Computed values

| Compound | Space group | Theory | Average of the 3 shortest interatomic distances from the P site [Å] |
|---|---|---|---|
| MnVP2Br2 | Pm | PBEsol | 2.274 |
| LaPTe3 | P2_1/m, No. 11 | PBE | 2.534 |